Formula & Symmetry & Theory & Result \\
\hline
Cd2SnGeAs4 & I-4 & r²SCAN+rVV10 & centroid of the occupied Ge 4s PDOS (E$_{VBM}$ = 0) -9.64 eV; 4p-projected electron count per Ge site in the occupied bands 2.4; 4s-projected electron count per As site in the occupied bands 1.7; centroid of the occupied As 4s PDOS (E$_{VBM}$ = 0) -10.85 eV; 4p-projected electron count per As site in the occupied bands 4.0; centroid of the occupied As 4p PDOS (E$_{VBM}$ = 0) -2.70 eV \\
LaZr$_2$Zn$_9$ & R$\bar{3}$m & DFT (r2SCAN) & E$_{form}$ -0.36 eV atom⁻¹ \\